Computed values

amorphous In-Ga-Zn oxide (In:Ga:Zn = 3:2:1), O atom (bonded to 4 In; 3.91 Å from the defect) at interstitial H (charge -1; as a hydroxyl; nearest metals Ga at 2.4 Å, In at 2.5 Å, In at 2.8 Å, In at 3.0 Å and In at 3.6 Å) / LAK on r2SCAN geometries (remark: such values missed their lab check; a learned potential made the glass; it may ionize in a larger cell; metals trap two of the electrons, and in HSE06 such forms are almost never as stable as charge +1) / ¹⁷O NMR quadrupolar coupling parameter C_Q -1.42 MHz
H₂ on CHC/Rh(111) at a precoverage of 4.0 CHC/nm², A = 1.01 nm² / rev-vdW-DF2 (remark: this method missed its lab check on clean surfaces; the surface itself rearranges; an adsorbed state may be short-lived) / adsorption energy E_ads (negative = bound) -0.29 eV
aluminum nitride (AlN), Sc-C pair (Sc(Al)–C(N)), charge +3, atom: Sc with 3 N at 2.03 to 2.09 Å and 1 C at 2.38 Å, part of the defect / r2SCAN ΔSCF (remark: such values missed their lab check, which had only other elements; an unsure alignment) / Sc 2p core-level shift with respect to Sc_Al in the 0 charge state 1.85 eV / initial-state contribution to the Sc 2p core-level shift relative to substitutional Sc on the Al site in charge state 0 2.16 eV
amorphous InGaZnO₄ capped with amorphous SiO₂, O atom (bonded to 2 Zn at 1.94 to 2.06 Å, 1 Ga at 1.97 Å and 1 In at 2.14 Å; 2.8 Å from the defect's centre; 3.4 Å into the amorphous InGaZnO4 from the interface) at an O vacancy with added N (charge -1; 0.9 Å into the amorphous InGaZnO4 from the interface) in a stack / HSE06 ΔSCF (remark: atoms' shifts narrowly missed their lab check; one small model of the interface) / O 1s binding energy shift with respect to the same atom without the defect -0.59 eV
substitutional Sc replacing one N atom at a depth of 2.1 Å beneath the TiN(100) surface, Sc displaced from the lattice site after relaxation / RPBE on rescaled rev-vdW-DF2 geometries (remark: the same calculation in rev-vdW-DF2 missed its lab check on pure metals; run without spin, though it may be magnetic; metastable, as a structure with a displaced host atom lies over 1 eV lower) / substitution energy E_sub, Sc on N site, μ_Sc = μ(bulk Sc), μ_N = μ(NH₃, gas) − 3/2 μ(H₂) 9.72 eV / segregation energy E_seg with respect to the same type of site at a depth of 4.3 Å (negative if this site is favoured) 0.43 eV
homogeneous gas reaction Ta(CH₃)₃Cl₂ + Cl → Ta(CH₂)(CH₃)₂Cl₂ + HCl (abstraction by Cl) / PBE0-D3(BJ)//ωB97X-D3(BJ) (remark: the same calculation in ωB97M-V missed its lab check on activation energies; the saddle lies below the separated products) / doublet TS enthalpy relative to isolated reactants (T = 298 K) -37.1 kJ mol⁻¹
Cu [Fm3̄m], decohesion at a (111) layer of bismuth atoms substituting for copper, Bi areal density 6.03 nm⁻², i.e. 1 per 3 in-plane primitive cells, uncharged cell, interlayer spacing 2.06 Å at the cut / PBEsol on rescaled r2SCAN geometries (remark: not checked against measurements; the guests by themselves already part the crystal) / change in work of separation per Bi solute atom vs. the undoped crystal, without surface relaxation -2.18 eV / critical stress σc for rigid cleavage, estimated at the r²SCAN peak-stress opening 7.52 GPa / peak traction change Δσ_max/σ_max,0 relative to the pure crystal (estimated at the r²SCAN peak opening) -68.3 %
the gas-phase silylation RuCl4 + SiHCl3 → Ru(SiCl3)Cl3 + HCl / ωB97M-V//ωB97X-D3(BJ) (remark: not checked against measurements; a ground state's spin is unsure) / singlet TS enthalpy relative to isolated reactants (T = 298 K) 104.5 kJ mol⁻¹
LiRh₃ intermetallic [Imm2] / DFT-PBEsol (remark: not checked against measurements) / spin-summed Fermi surface area 47.0 Å⁻² / average Fermi velocity 5.40 ×10⁵ m/s / density of states at the Fermi level 0.856 states/(eV atom)
hafnium zirconium oxide (HfZrO₄) [Pc], W-La pair (W(Hf)–La(Hf)), polar orthorhombic phase, Hf and Zr in alternate (001) planes, charge -1, spin 1, about C1 symmetry, nucleus: W with 7 O at 2.02 to 2.19 Å, part of the defect and with the most spin / DD-PBE0 on HSE06 geometries (remark: transition-metal guests' couplings missed their lab check; much of the isotropic part may be the PAW potential's error; the PAW potential made test molecules' isotropic parts too large; the orbital term is left out, and may be large; the isotropic part lacks core polarization) / ¹⁸³W Fermi contact coupling a_iso -197 MHz
amorphous In-Zn oxide (In:Zn = 5:1), In atom (bonded to 6 O; 3.89 Å from the defect) at interstitial H (charge -1; as H on metal; nearest metals In at 1.9 Å, In at 2.0 Å, Zn at 2.7 Å, In at 3.2 Å and In at 3.4 Å) / DFT (r2SCAN) (remark: not checked against measurements; a learned potential made the glass; usually not the lowest form at this charge; without the cell's charged background, about 0.2 eV higher per unit of positive charge; with the core hole its sign may differ) / In 1s binding energy shift in the initial-state approximation, relative to the In mean in the pristine film -0.24 eV / initial-state ΔBE(In 1s) vs. the same atom without the defect 0.17 eV
clean InP(110), reaction SbH3(g) → SbH2* + H* (dissociative adsorption; SbH2 goes to the In atom and H to the P atom) at two bonded surface atoms (bare In and bare P), 1.47 nm² cell / r2SCAN+rVV10 / final length of the Sb-In bond formed in the reaction 2.82 Å / final length of the H-P bond formed in the reaction 1.42 Å